Calculated properties

Au3Pd4Sb (space group #139) | r2SCAN meta-GGA | principal component of the electric field gradient at the palladium site 5.03 ×10²¹ V/m² | η of the EFG at Pd 0.45 | Pd quadrupolar coupling constant CQ (absolute value) 80.2 MHz | highest NQR transition frequency for Pd 23.2 MHz | principal component of the electric field gradient at the antimony site 6.32 ×10²¹ V/m² | η of the EFG at Sb 0.00
MgPdSc (space group #107) | r2SCAN meta-GGA | principal component of the electric field gradient at the scandium site 2.45 ×10²¹ V/m² | η of the EFG at Sc 0.00 | Sc quadrupolar coupling constant CQ (absolute value) 13.0 MHz | highest NQR transition frequency for Sc 2.79 MHz | principal component of the electric field gradient at the magnesium site 0.14 ×10²¹ V/m² | η of the EFG at Mg 0.00
MoV6 (space group #12) | r2SCAN meta-GGA | principal component of the electric field gradient at the molybdenum site 2.04 ×10²¹ V/m² | η of the EFG at Mo 0.46 | Mo quadrupolar coupling constant CQ (absolute value) 1.08 MHz | highest NQR transition frequency for Mo 0.313 MHz
CdH6IrLi (space group #216) | r2SCAN meta-GGA | principal component of the electric field gradient at the lithium site 0.00 ×10²¹ V/m² | principal component of the electric field gradient at the iridium site 0.00 ×10²¹ V/m² | principal component of the electric field gradient at the cadmium site 0.00 ×10²¹ V/m² | principal component of the electric field gradient at the hydrogen site 1.23 ×10²¹ V/m² | η of the EFG at H 0.09 | H quadrupolar coupling constant CQ (absolute value) 0.085 MHz
K3LiNa2O6Te (space group #9) | r2SCAN meta-GGA | principal component of the electric field gradient at the lithium site 0.21 ×10²¹ V/m² | η of the EFG at Li 0.91 | Li quadrupolar coupling constant CQ (absolute value) 0.203 MHz | highest NQR transition frequency for Li 0.115 MHz | principal component of the electric field gradient at the tellurium site -4.66 ×10²¹ V/m² | η of the EFG at Te 0.42
CaCl6CrRb (space group #163) | r²SCAN+U+rVV10 | principal component of the electric field gradient at the rubidium site -2.45 ×10²¹ V/m² | η of the EFG at Rb 0.00 | Rb quadrupolar coupling constant CQ (absolute value) 7.90 MHz | highest NQR transition frequency for Rb 3.95 MHz | principal component of the electric field gradient at the calcium site 1.43 ×10²¹ V/m² | η of the EFG at Ca 0.00
Ba2H3I (space group #164) | r2SCAN meta-GGA | principal component of the electric field gradient at the barium site 5.91 ×10²¹ V/m² | η of the EFG at Ba 0.00 | Ba quadrupolar coupling constant CQ (absolute value) 33.7 MHz | highest NQR transition frequency for Ba 16.9 MHz | principal component of the electric field gradient at the iodine site 6.27 ×10²¹ V/m² | η of the EFG at I 0.00
MnTe4Tl2U (space group #10) | r²SCAN+rVV10 | principal component of the electric field gradient at the manganese site 1.37 ×10²¹ V/m² | η of the EFG at Mn 0.32 | Mn quadrupolar coupling constant CQ (absolute value) 10.9 MHz | highest NQR transition frequency for Mn 3.21 MHz